Computed values

Ba2BiSbO6 [R-3], (0001)-plane biaxial strain: +1% by DFT-r2SCAN (remark: without LO-TO splitting) → ω_max(Γ) 671 cm⁻¹
ordered Mg0.25Cd0.75S0.75Te0.25 [Pmn21] by DFT-r2SCAN (remark: doubtful: two programs disagree under PBEsol) → mean atomic volume 26.9 Å3/atom